Calculated properties

compound; space group; system; method; remark; result
monoclinic HfO2; P21/c; S on O's site next to a vacancy of O, on the O site with 3 Hf neighbours at a mean 2.08 Å and the O site with 3 Hf neighbours at a mean 2.08 Å, net spin 1 μB at charge +3 and 0 μB at charge +2, in a metastable form at charge +2; HSE06; "it has rearranged away from the named sites; one charge is never the lowest (negative U); such energies were too low in their lab check"; "vertical luminescence energy for conduction-band electron capture, initial defect charge +3 3.33 eV; optical ionization energy (vertical) for electron detrapping from charge +2 5.63 eV"
gaseous RhF; -; name: rhodium monofluoride; binary-encounter-Bethe (BEB) theory on Hartree-Fock orbitals with an ωB97M-V threshold; not checked against measurements; "total electron impact ionisation cross-section at 10 eV 0.0885 Å²; total electron impact ionisation cross-section at 12 eV 0.433 Å²; total electron impact ionisation cross-section at 15 eV 1.21 Å²; total electron impact ionisation cross-section at 20 eV 2.69 Å²"
fluorinated bixbyite Y2O3(111), with 9.3 F per nm²; -; recoil ejection of O from the surface, kick along the outward normal to the O atom, which has 3 O-Y bonds to the surface and lies 0.35 Å below the highest atom, 1.94 nm² cell at 0 K; PBEsol on r2SCAN geometries; not checked against measurements; unrelaxed removal energy of neutral O (all atoms fixed) 10.24 eV
N-substituted O site in an a-HfO2 layer stack contacted by TiN(001) electrodes; -; interface 1, a-HfO2 side, 4.5 Å from the electrode's surface plane, site bonded to 3 Hf, 8.6×10¹³ /cm²; LAK; "one site in one model; the defect moves or rebonds away from this site"; "Bader electron transfer from the defect to the electrode -0.40; qB(N), the net Bader charge -1.75 e"
ZrB2; P6/mmm; O trapped at a vacancy of B, O next to 1 B; r²SCAN; not checked against measurements; "interstitial O–vacancy binding energy without zero-point correction (positive = attractive) 3.09 eV; E_bind(O_i–vacancy) incl. ZPE (attraction positive) 3.12 eV"
fluorinated monoclinic HfO2(-111) surface at a F coverage of 18.3 nm⁻²; -; "reaction Hf* + CO(g) → Hf(CO)* at a top Hf atom (originally bonded to 6 F; already out on the surface, 6.3 Å from its lattice site), reconstructed surface, 1.31 nm² cell"; rev-vdW-DF2//r2SCAN+rVV10; "not checked against measurements; a state may be metastable; the surface has many rebuilt forms, and lower ones may exist; the surface is metastable, as it has a lower form"; ΔE of ligand uptake -0.43 eV
β-Si3N4(0001) surface with 6.0 NH2/nm² and 6.0 NH/nm²; -; "reaction N-SiMe(NMe2)2* + NH3 → N-SiMe(NH2)(NMe2)* + HNMe2 (co-reactant's ligand exchange; following N-H* + SiMe(NMe2)3 → N-SiMe(NMe2)2* + HNMe2; the grafted Si is bonded to one NH of the surface), computational cell spanning 1.50 nm^2"; transition-state theory on HSE06-D3(BJ)//r2SCAN+rVV10 with a ωB97M-V cluster correction; r2SCAN+rVV10 missed its lab check on barriers; "common logarithm of the rate coefficient in s⁻¹ for reaction from the adsorbed state at T = 300 °C -4.3; common logarithm of the rate coefficient in s⁻¹ for reaction from the adsorbed state at T = 400 °C -2.0"
MoSi2; I4/mmm; free-standing 1.19 nm thick (101) film, 12 atomic layers, both faces Si-terminated and cut 0.99 Å above the next Mo layer, with 7.4 O atoms/nm² adsorbed in an ordered layer on the top face, 300 K, current along [010]; r²SCAN; not checked against measurements; "Sharvin conductance per unit width with EF shifted by -0.2 eV 8.37 G₀/nm; Sharvin conductance per unit width with EF shifted by -0.1 eV 8.33 G₀/nm; Sharvin conductance per unit width with EF shifted by +0.1 eV 5.59 G₀/nm; Sharvin conductance per unit width with EF shifted by +0.2 eV 5.56 G₀/nm"
H_i near HfO2/Ga-terminated GaAs(001); -; 0.1 Å into the GaAs from interface 2, the lower cation-terminated (001) face of GaAs against HfO2, bonded to 1 O at charge +1, bonded to 1 Ga + 1 Hf at charge -1, Fermi level at the VBM of GaAs, against H2 molecules; HISS; "one site in one model; the H stays a proton, with its electrons on the stack's own atoms; not checked against measurements"; defect formation energy in charge state 0 0.99 eV
carbon; No. 227; Be_C–H_i, ground-state configuration in each charge state; DD-r2SCAN; -; "algebraically smallest eigenvalue of Pij, the elastic dipole tensor, in the 0 charge state (positive if the crystal expands) 9.2 eV; intermediate principal elastic dipole component, charge 0 (sign convention: positive = expansive) 22.0 eV; largest principal value of the elastic dipole tensor in charge state 0 (positive for lattice expansion) 24.0 eV"
α-cristobalite SiO2(101) slab bearing 4.9 single silanols (≡Si-OH) per square nanometer of surface; -; band of the antisymmetric C-H stretch of CH3 bonded to Al (4 modes per cell) at the reacting site after the step Hf-O-H* + AlMe3 → Hf-O-AlMe2* + CH4 (earlier: HfCl4 binds at O-H and loses Cl as HCl, then H2O replaces the grafted group's Cl with OH, releasing HCl (three times)), slab model with a cell area of 1.6 nm²; r2SCAN+rVV10; the product may have lower forms; "mean length of the bonds involved in the stretch 1.096 Å; Cartesian spring constant between the bonded atoms along the internuclear axis 29.5 eV/Å²"
BH2 on O/Ru(0001) at an O precoverage of 11.8 atoms/nm²; -; periodic surface cell of 1.02 square nanometres; r2SCAN+rVV10//rev-vdW-DF2; the same calculation in rev-vdW-DF2 missed its lab check on clean surfaces; "energy of formation from BH3(g) and H2(g) -1.56 eV; change in adsorption energy relative to the clean surface (positive = weaker binding) 0.99 eV"
bare (110)-oriented tungsten surface; -; "C atom (bonded to 3 H and N; one of 4 alike) of intact adsorbed SiMe2(NMe2)2, areal coverage of 0.88 per square nanometer"; r2SCAN ΔSCF on r2SCAN+rVV10 geometries; "not checked against measurements; at best metastable, as a reacted form is lower"; C 1s CLS (reference: C bonded to 3 H and N in gaseous BDMADMS, adsorbate-free surface WF added) -0.17 eV
bare Ir(111); -; "band of the antisymmetric Si-C stretch of CH3 bonded to Si (mixed with the rock of CH3 bonded to Si; 2 modes per cell) at the reacting site before the step SiMe3* → SiMe2* + Me* (earlier: SiMe3(NMe2) dissociates at its bond to NMe2), 1.0 nm² cell"; PBEsol; -; mean length of the bonds involved in the stretch 1.890 Å
AlAs; F-43m; interstitial H at the As core of the 90° Shockley partial, Burgers vector 1/6⟨112⟩, line along ⟨110⟩, glide plane (111), core structure: glide set, with the double-period reconstruction, one defect per 16.1 Å of line; HSE06 on r2SCAN geometries; "the same calculation in r2SCAN missed its lab check in Si; includes the potential of a charged line, which depends on the cell"; "defect–dislocation interaction energy, attraction counted as positive, Fermi energy 0.77 eV above the valence band edge 0.74 eV; defect–dislocation interaction energy, attraction counted as positive, Fermi energy 1.45 eV above the valence band edge 1.40 eV"
atomic H on Rh(100); -; -; rev-vdW-DF2; -; shortest H–Rh bond length between adsorbate and surface 1.76 Å